Simulation summary

optB88-vdW run on HfSeTe (No. 156), uniaxial [11-20] strain of +3% finished: N(E) within ~0.2 eV of E_F = 0.176 states/eV per atom
PBE run on MnFe2 (No. 65), (001) plane strained biaxially by +0.5% finished: N(E) within ~0.2 eV of E_F = 1.128 states/eV per atom, spin polarisation near the Fermi level = 49.71 %, largest atomic spin magnetic moment = 2.274 μB, energy relative to the unstrained structure = 0.687 meV per atom, half-trace of the in-plane stress tensor (compression negative) = 1.993 GPa
SCAN run on CsCl-type RuAl finished: N(E) within ~0.2 eV of E_F = 0.749 states/eV per atom, ⟨v_F⟩ = 5.905 10⁵ m/s
rev-vdW-DF2 run on Sn2Cd2SeTe3 (Pmm2), +1.2% uniaxial strain along [001] finished: N(E) within ~0.2 eV of E_F = 0.218 states/eV per atom, energy relative to the unstrained structure = 0.657 meV per atom, tension-positive uniaxial stress = 0.623 GPa
rev-vdW-DF2 run on Pd3Bi2AlI2 (No. 119) finished: N(E) within ~0.2 eV of E_F = 0.375 states/eV per atom
rev-vdW-DF2 run on VZrSSe3 (P3m1) finished: N(E) within ~0.2 eV of E_F = 0.447 states/eV per atom, spin polarisation near the Fermi level = 65.61 %, largest atomic spin magnetic moment = 1.197 μB
MS2 run on InHgO (No. 123), using the InNaO cell parameters finished: N(E) within ~0.2 eV of E_F = 0.353 states/eV per atom
PBE run on AgIn2Au (No. 65) finished: N(E) within ~0.2 eV of E_F = 0.347 states/eV per atom, ⟨v_F⟩ = 9.792 10⁵ m/s
r2SCAN run on ordered In0.25Ga0.75P0.75Sb0.25 (No. 25), uniaxial [100] strain of -2.4% finished: N(E) within ~0.2 eV of E_F = 0.022 states/eV per atom
r2SCAN run on AlB2 (P6/mmm), on the lattice of MgB2 finished: N(E) within ~0.2 eV of E_F = 0.135 states/eV per atom
PBE run on ordered Si0.5Ge0.25Sn0.25 (No. 51) finished: N(E) within ~0.2 eV of E_F = 0.101 states/eV per atom
LDA (VWN) run on Ni2Ge (No. 194), at 3 GPa finished: N(E) within ~0.2 eV of E_F = 0.602 states/eV per atom
rVV10 run on TaZrS4 (No. 187) finished: N(E) within ~0.2 eV of E_F = 0.465 states/eV per atom
PBEsol run on Co2Si (P63/mmc), at 16 GPa finished: N(E) within ~0.2 eV of E_F = 0.802 states/eV per atom
PBEsol run on W2MoGeSi5 (No. 8) finished: N(E) within ~0.2 eV of E_F = 0.096 states/eV per atom
PBEsol run on HfTaSiO6 (Imm2), on the lattice of HfTaTiO6 finished: N(E) within ~0.2 eV of E_F = 0.100 states/eV per atom
PBEsol run on HfMoCN (No. 156) finished: N(E) within ~0.2 eV of E_F = 0.362 states/eV per atom, ⟨v_F⟩ = 3.546 10⁵ m/s
PBEsol run on PdNi3Ge4 (No. 6), (010) plane strained biaxially by -0.8% finished: N(E) within ~0.2 eV of E_F = 0.285 states/eV per atom, energy relative to the unstrained structure = 0.630 meV per atom, half-trace of the in-plane stress tensor (compression negative) = -0.997 GPa
r2SCAN run on HfTaTe4 (No. 10) finished: N(E) within ~0.2 eV of E_F = 0.481 states/eV per atom
PBE run on cubic Laves phase NbCr2, (111) plane strained biaxially by +1% finished: N(E) within ~0.2 eV of E_F = 1.108 states/eV per atom, energy relative to the unstrained structure = 2.308 meV per atom, half-trace of the in-plane stress tensor (compression negative) = 2.988 GPa
PBE run on Pd2NiCd (No. 25), using the Pd2NiZn cell parameters finished: N(E) within ~0.2 eV of E_F = 0.880 states/eV per atom, ⟨v_F⟩ = 2.800 10⁵ m/s, spin polarisation near the Fermi level = -20.61 %, largest atomic spin magnetic moment = 0.162 μB
PBE run on KLaTa2O6 (No. 123), using the KLaV2O6 cell parameters finished: N(E) within ~0.2 eV of E_F = 0.255 states/eV per atom
PBE run on RuNbO4 (No. 65), +2.4% [010] uniaxial strain, lateral dimensions fixed finished: N(E) within ~0.2 eV of E_F = 0.697 states/eV per atom
r2SCAN run on Co2FeCd (No. 225) finished: N(E) within ~0.2 eV of E_F = 0.967 states/eV per atom, ⟨v_F⟩ = 3.115 10⁵ m/s, spin polarisation near the Fermi level = -69.63 %, largest atomic spin magnetic moment = 3.013 μB